Simulation summary

1. a shorted capacitor of polar (Pca21) Hf0.5Zr0.5O2 (001) between W(110) electrodes, 8 cation planes thick, ordered alloy, bcc W strained to fit the film, abrupt single-domain model, polarization counted from cubic fluorite, with W in place of all the outermost cations and 1 O added for each outermost cation at its top interface, polarized away from the top interface: RPBE on r²SCAN+rVV10 geometries (remark: not checked against measurements; the film became distorted at an interface) shift of the top interface's electron barrier from the stoichiometric interface's 0.59 eV
2. short-circuited Mo(110)/Hf0.5Zr0.5O2(001)/Mo(110) capacitor with a polar Pca2_1 film, 8 cation planes thick, ordered alloy, bcc Mo strained to fit the film, abrupt single-domain model, polarization counted from cubic fluorite, with 1/6 O removed for each outermost cation at its top interface, polarized away from the top interface: TASK on r²SCAN+rVV10 geometries (remark: not checked against measurements) shift of the top interface's electron barrier from the stoichiometric interface's 0.06 eV